Calculated properties

[PET-OMat-S (machine-learned potential)] Cs2PdH2 (I4/mmm): elastic constant C11 = 23.13 GPa, elastic constant C12 = 8.60 GPa, elastic constant C13 = 6.37 GPa, elastic constant C33 = 26.26 GPa, elastic constant C44 = -2.40 GPa
[MACE-MPA-0 (machine-learned potential)] Zr2Si3C4Ge (I-4m2): elastic constant C11 = 207.5 GPa, elastic constant C12 = 49.03 GPa, elastic constant C13 = 121.5 GPa, elastic constant C33 = 218.0 GPa, elastic constant C44 = -11.14 GPa
[PBEsol] NaInF2Cl2 (P4/mmm) (remark: doubtful: the cell is unstable against strain in DFT): elastic constant C11 = 127.3 GPa, elastic constant C12 = 2.71 GPa, elastic constant C13 = 12.68 GPa, elastic constant C33 = 91.56 GPa, elastic constant C44 = -40.01 GPa
[MACE-MPA-0 (machine-learned potential)] Sb4AlNAs4 (I-4) (remark: doubtful: it relaxed to a cell whose proportions differ from the given one's by over 8%): elastic constant C11 = 38.03 GPa, elastic constant C12 = 27.22 GPa, elastic constant C13 = 37.10 GPa, elastic constant C33 = 76.90 GPa, elastic constant C44 = -5.27 GPa
[PET-OMAD-S (machine-learned potential)] rutile-type zirconia: elastic constant C11 = -3.23 GPa, elastic constant C12 = 415.9 GPa, elastic constant C13 = 142.5 GPa, elastic constant C33 = 440.3 GPa, elastic constant C44 = 87.42 GPa, highest Γ-point phonon frequency of the simulation cell = 748.1 1/cm
[MACE-MPA-0 (machine-learned potential)] Ca3Ta2O8 (R-3m) (remark: doubtful: the cell is unstable against strain in DFT): elastic constant C11 = 119.4 GPa, elastic constant C12 = 67.64 GPa, elastic constant C13 = 70.74 GPa, elastic constant C33 = 221.5 GPa, elastic constant C44 = -57.23 GPa
[PBEsol] NaLi3O2 (P-4m2) (remark: doubtful: the cell is unstable against strain in DFT): elastic constant C11 = 116.3 GPa, elastic constant C12 = 72.57 GPa, elastic constant C13 = 23.57 GPa, elastic constant C33 = 166.3 GPa, elastic constant C44 = -45.10 GPa
[BEEF-vdW] In3Ga (Pm-3m) (remark: doubtful: the cell is unstable against strain in DFT): elastic constant C11 = 28.45 GPa, elastic constant C12 = 32.31 GPa, elastic constant C44 = 6.90 GPa
[PET-MAD-S 1.6 (machine-learned potential)] AlAgZn (P-6m2) (remark: doubtful: the cell is unstable against strain in DFT): elastic constant C11 = 106.1 GPa, elastic constant C12 = 107.6 GPa, elastic constant C13 = 56.48 GPa, elastic constant C33 = 134.2 GPa, elastic constant C44 = -4.55 GPa
[PET-MAD-S 1.6 (machine-learned potential)] Li4ZnAs2 (R-3m): elastic constant C11 = 65.86 GPa, elastic constant C12 = 8.02 GPa, elastic constant C13 = 8.26 GPa, elastic constant C33 = 94.69 GPa, elastic constant C44 = -0.27 GPa
[PBEsol] Ba3BN3 (P4/mmm) (remark: doubtful: the cell is unstable against strain in DFT): elastic constant C11 = 100.2 GPa, elastic constant C12 = 37.34 GPa, elastic constant C13 = 41.15 GPa, elastic constant C33 = 136.7 GPa, elastic constant C44 = -6.98 GPa
[PBEsol] Ti3N2 (R3m) (remark: doubtful: the cell is unstable against strain in DFT): elastic constant C11 = 381.1 GPa, elastic constant C12 = 117.4 GPa, elastic constant C13 = 117.8 GPa, elastic constant C33 = 405.9 GPa, elastic constant C44 = -124.0 GPa
[PBEsol] GeSb3 (R-3m): elastic constant C11 = 82.31 GPa, elastic constant C12 = 49.81 GPa, elastic constant C13 = 25.88 GPa, elastic constant C33 = 44.18 GPa, elastic constant C44 = -10.21 GPa, highest Γ-point phonon frequency of the simulation cell = 148.9 1/cm
[rVV10] ScBiO2I2 (P4mm): elastic constant C11 = 119.1 GPa, elastic constant C12 = 39.26 GPa, elastic constant C13 = 16.45 GPa, elastic constant C33 = 38.32 GPa, elastic constant C44 = -1.43 GPa
[MACE-MPA-0 (machine-learned potential)] Ti4NiAl (I422): elastic constant C11 = 131.9 GPa, elastic constant C12 = 138.7 GPa, elastic constant C13 = 108.0 GPa, elastic constant C33 = 187.2 GPa, elastic constant C44 = 3.93 GPa
[PET-OMat-S (machine-learned potential)] GaInS2 (R3m): elastic constant C11 = 51.26 GPa, elastic constant C12 = 61.66 GPa, elastic constant C13 = 6.18 GPa, elastic constant C33 = 17.80 GPa, elastic constant C44 = 6.32 GPa
[vdW-DF2] Mg2HgPb (Fm-3m): elastic constant C11 = 43.14 GPa, elastic constant C12 = 23.16 GPa, elastic constant C44 = 0.09 GPa
[HSE12s] K2AgF5 (P4/mmm) (remark: doubtful: it relaxed to a cell whose proportions differ from the given one's by over 8%): elastic constant C11 = 37.01 GPa, elastic constant C12 = 5.95 GPa, elastic constant C13 = 6.57 GPa, elastic constant C33 = 74.29 GPa, elastic constant C44 = -19.67 GPa, highest Γ-point phonon frequency of the simulation cell = 589.6 1/cm
[PET-OMat-S (machine-learned potential)] ScPdPtZn (F-43m) (remark: doubtful: the cell is unstable against strain in DFT): elastic constant C11 = 121.2 GPa, elastic constant C12 = 136.6 GPa, elastic constant C44 = 55.52 GPa
[PBEsol] ZrTaMo2Ge2 (P4mm) (remark: doubtful: the cell is unstable against strain in DFT): elastic constant C11 = 205.9 GPa, elastic constant C12 = 256.0 GPa, elastic constant C13 = 120.9 GPa, elastic constant C33 = 370.1 GPa, elastic constant C44 = 75.92 GPa
[PET-MAD-S 1.6 (machine-learned potential)] InGaB2N4 (R3m): elastic constant C11 = 224.5 GPa, elastic constant C12 = 258.8 GPa, elastic constant C13 = 111.1 GPa, elastic constant C33 = 636.8 GPa, elastic constant C44 = 71.61 GPa
[MACE-MPA-0 (machine-learned potential)] Na2SrSiO4 (I-42m): elastic constant C11 = 156.7 GPa, elastic constant C12 = 3.84 GPa, elastic constant C13 = 61.27 GPa, elastic constant C33 = 99.81 GPa, elastic constant C44 = -40.32 GPa
[HSE06] Mg2IrSi2 (P4/mbm) (remark: doubtful: the cell is unstable against strain in DFT): elastic constant C11 = 165.9 GPa, elastic constant C12 = 256.7 GPa, elastic constant C13 = 37.75 GPa, elastic constant C33 = 195.8 GPa, elastic constant C44 = 26.94 GPa
[SevenNet-l3i5 (machine-learned potential)] La2Ni3Sn (P-6m2): elastic constant C11 = 98.80 GPa, elastic constant C12 = 102.6 GPa, elastic constant C13 = 68.18 GPa, elastic constant C33 = 90.59 GPa, elastic constant C44 = 15.25 GPa